Computed values

cubic Ag2O (Pn-3m), (111) surface, 5.4 Å film
functional: r2SCAN
EA: 4.56 eV

(11-20) intermetallic RhCo4Ni2 surface (R3m), slab thickness = 5.1 Å
functional: PBE
nearest-neighbor distance averaged over all atoms: 2.398 Å
geometric slab thickness excluding atomic radii: 4.027 Å
smallest interatomic separation: 2.361 Å